| compound | symmetry | functional | result |
|---|---|---|---|
| In₃Ni₄La₂ | Cmce | r2SCAN | number of 5d electrons per lanthanum atom in filled states 2.4; lanthanum 5d band centre (filled states only, Fermi level at zero) -2.56 eV; number of 4f electrons per lanthanum atom in filled states 0.2; lanthanum 4f band centre (filled states only, Fermi level at zero) -1.69 eV; number of 3d electrons per nickel atom in filled states 8.9; nickel 3d band centre (filled states only, Fermi level at zero) -1.81 eV |
| KEuZnTe3 | Cmcm | r²SCAN+rVV10 | principal EFG component Vzz at the K site -0.28 ×10²¹ V/m²; potassium electric field gradient (EFG) asymmetry parameter 0.29; magnitude of the K quadrupole coupling constant 0.402 MHz; highest K NQR frequency 0.204 MHz; principal EFG component Vzz at the Eu site -1.00 ×10²¹ V/m²; europium electric field gradient (EFG) asymmetry parameter 0.46 |
| NaAlNbP₃O₁₂ | R3c | r2SCAN | mean Bader basin volume V_Bader of Na 9.5 Å³; mean Bader basin volume V_Bader of Al 3.2 Å³; mean Bader basin volume V_Bader of Nb 8.7 Å³; mean Bader basin volume V_Bader of P 2.8 Å³; mean Bader basin volume V_Bader of O 16.2 Å³ |
| ordered Au₃Ga₀.₅Al₁.₅ | P2₁/m | r2SCAN | ωp 4.50 eV; root mean square (RMS) electron velocity on the Fermi surface 7.45 ×10⁵ m/s; ρλ 19.4 ×10⁻¹⁶ Ω m²; smallest principal plasma frequency 4.11 eV; ωp,max 4.89 eV; ρλ product along the best axis 16.9 ×10⁻¹⁶ Ω m² |
| ReNCl₄ | I4 | r²SCAN+rVV10 | electron effective mass in the ab plane 1.5 m_e; effective electron mass in the c direction 6.7 m_e |
| Rh₂MoB₄ | Immm | r2SCAN | imaginary dielectric function ε2 (interband only) at 3 eV 15; imaginary dielectric function ε2 (interband only) at 5 eV 11 |
| PtLiF₅ | C2/c | r2SCAN | hole effective mass at 7° from the a* axis 5.7 m_e; effective hole mass parallel to b 5.9 m_e; effective hole mass along a direction tilted 7° from the c axis 19 m_e |
| NiRh4ZnGa2 | P4/mmm | r2SCAN | ħω_p (intraband, unscreened) 4.38 eV; minimum principal-axis bare plasma energy ħω_p,min 4.26 eV; energy of the lowest plasmon mode 19.30 eV; localised surface plasmon Q factor (−ε1/ε2) for 633 nm light 0.07; solar absorptivity of the opaque material 41 %; T_vis of a 10 nm film 20 % |
| Ir₂MgSi | Fm3̄m | r2SCAN | λ_dip (reflectance) 480 nm; reflectance at the dip 41 % |
| In₃Pd₃Y₂Gd | Amm2 | r2SCAN | formation enthalpy -0.9 eV per atom |
| Mg8RhGe2 | C2/m | r2SCAN | Rh 4d projected DOS at the Fermi level (states/eV per Rh atom) 0.23; Ge 4s projected DOS at the Fermi level (states/eV per Ge atom) 0.018; Ge 4p projected DOS at the Fermi level (states/eV per Ge atom) 0.35 |
| Zr2Ta3Ir | P63/mmc | r2SCAN | shear modulus 81.1 GPa; E 213 GPa; Poisson coefficient 0.31; calculated density 13.1 g/cm3; bulk modulus under hydrostatic loading 186 GPa; elastic anisotropy (universal index) 0.07 |